Simulation summary

P at the Σ9 (114)[1-10] symmetric tilt boundary in body-centred cubic W, interstitial, 1.17 solute atoms per nm² by LAK + Landauer transport (remark: the same calculation in r2SCAN missed its lab check on pure metals' clean boundaries; may not be converged) -> increase in resistance-area product over the clean boundary 0.1 fΩ m², areal resistance 1.64 fΩ m², mean electron reflection probability 55.7 %, conductance per area from the Landauer formula 0.3391 ×10¹⁵ S/m²
the reaction SiH3CH3* → CH3* + SiH3* on Si-terminated PtSi(011) (axes b < a < c) precovered with 4.4 PF3 per nm², 1.58 nm² cell by harmonic transition-state theory on r²SCAN+rVV10//rev-vdW-DF2 (remark: the same calculation in rev-vdW-DF2 missed its lab check on clean surfaces' barriers; counts from the reactant's rearranged layer; the search may have missed a lower arrangement of the layer) -> log10 γ (reaction probability per gas-phase collision with the surface, no blocking by the layer, 300 °C) -11.2